{"compound": "a-HfO2 with OH at 6.7 per nm², then bromine-substituted (Br for OH, 3.3 per nm²)", "system": "recoil ejection of Br from the surface, PKA: Br with 2 Br–Hf bonds to the surface, depth from topmost atom: 2.00 Å, direction: outward normal, cell: 1.19 nm², temperature: 0 K", "method": "DFT (r2SCAN)", "remark": "not checked against measurements; a learned potential made the glass", "frozen-geometry removal energy E_rem of neutral Br [eV]": 5.19}
{"compound": "initially clean Mo(110) surface with F at a coverage of 3.6 × 10¹⁴ cm⁻²", "system": "recoil ejection of Mo from the surface, Mo given momentum along the outward surface normal, 10 Mo-Mo and 1 Mo-F bonds to the rest of the surface, Δz = 1.43 Å below the highest atom, 0.84 nm² cell, 0 K", "method": "PBEsol on r2SCAN geometries", "remark": "the same calculation in r2SCAN missed its lab check on differences between elements' cohesive energies", "frozen-geometry removal energy E_rem of neutral Mo [eV]": 8.80}
{"compound": "H-terminated Si(100)-(2×1) (initially one H per dimer atom) with 1.7 H atoms per nm² replaced by Cl", "system": "recoil ejection of SiCl from the surface, center-of-mass impulse on SiCl along the outward normal, with its Si atom 1.95 Å below the highest atom and 3 Si-Si bonds to the substrate, cell area 1.18 nm², T = 0 K", "method": "DFT (r2SCAN)", "remark": "this method missed its lab check on differences between elements' cohesive energies", "frozen-geometry removal energy E_rem of neutral SiCl [eV]": 6.30}
{"compound": "fluorinated alpha-Al2O3 (0001) with 15.3 bridge-bonded F/nm²", "system": "recoil ejection of O from the surface, kicked atom O (4 O-Al bonds to the surface, height 2.07 Å below the highest atom), launched at 50° to the outward surface normal, azimuth random among open directions, cell area 1.37 nm², 0 K", "method": "RPBE on r2SCAN geometries", "remark": "not checked against measurements", "frozen-geometry removal energy E_rem of neutral O [eV]": 9.33}